Computed values

Task: estimate the transition-state theory on ωB97M-V//PBE0-D3(BJ) result for the gas-phase reaction Sn(NMe2)2 → SnH(NMe2) + MeN=CH2 (remark: not checked against measurements).
Answer: log10 of the high-pressure rate constant in s⁻¹ (200 °C) -2.3, log10 of the high-pressure rate constant in s⁻¹ (300 °C) 0.5 and log10 of the high-pressure rate constant in s⁻¹ (400 °C) 2.4

Task: estimate the r2SCAN+rVV10 result for a free-standing (011)-oriented film of polar orthorhombic HfO2 (Pmn21, 5 cation layers thick) (indexed on a 3.4 × 5.1 × 3.8 Å cell, with 1 × (OH⁻ added on the positive face and H⁺ added on the negative face) per 43 Å² cell, faces named by its polarization as cut) (remark: not checked against measurements; the film left that phase as it relaxed, and what it became depends on the search; sensitive to the arrangement of H; the k-mesh can miss a band edge).
Answer: ionisation energy (polarization's positive face) 5.48 eV, ionisation energy (polarization's negative face) 6.65 eV, electron affinity (polarization's positive face) 1.42 eV, electron affinity (polarization's negative face) 2.59 eV and calculated band gap (counting any surface states) 4.06 eV